DFT results

[HSE06 on r²SCAN+rVV10 geometries] a free-standing (110) film of 8 cation layers cut from monoclinic (P21/c) ZrO2, with 1 × (O added as a peroxide) on each face per 39 Å² cell (remark: not checked against measurements; the k-mesh can miss a band edge): two-surface average ionization energy (IE) = 7.07 eV, mean of the top- and bottom-surface EAs = 2.04 eV, calculated energy gap (counting any surface states) = 5.0 eV
[HSE06 on r²SCAN+rVV10 geometries] unsupported 6-cation-layer HfO2 (100) slab cleaved from the antipolar Pbca phase, indexed using lattice constants 10.0 × 5.2 × 5.0 Å, O-to-N exchange, 1 × (3 O out, 2 N in) per face per lateral cell of 26 Å² (remark: not checked against measurements; the k-mesh can miss a band edge): two-surface average ionization energy (IE) = 7.19 eV, mean of the top- and bottom-surface EAs = 2.99 eV, calculated energy gap (counting any surface states) = 4.2 eV
[one-shot HSE06 on r²SCAN+rVV10 orbitals and geometries] slab model of the orthorhombic Pca21 Hf0.5Zr0.5O2 (111) surface (free-standing, 5 cation layers), polar axis along c, alternating Hf/Zr layers, 1 extra O per 45 Å² on each face, bound as peroxide (remark: not checked against measurements; the k-mesh can miss a band edge): IE (positive polar face) = 5.95 eV, ionization potential of the negatively polarized surface = 7.84 eV, P+ surface electron affinity = 2.47 eV, electron affinity (EA) on the face with negative polarisation charge = 4.36 eV, calculated energy gap (counting any surface states) = 3.5 eV
[r²SCAN+rVV10] unsupported 7-cation-layer slab model of the (01-12) surface of α-Al2O3 (corundum, R-3c), indexed with a = 4.8 Å, b = 4.8 Å, c = 13.0 Å, no adsorbates (remark: not checked against measurements; the k-mesh can miss a band edge): IP (surface with the higher vacuum level) = 7.65 eV, ionization potential (IP) at the face with the lower vacuum level = 5.77 eV, depth of the conduction band minimum below the higher of the two surface vacuum levels = 3.61 eV, electron affinity (EA) on the lower-vacuum-level side = 1.72 eV, calculated energy gap (counting any surface states) = 4.0 eV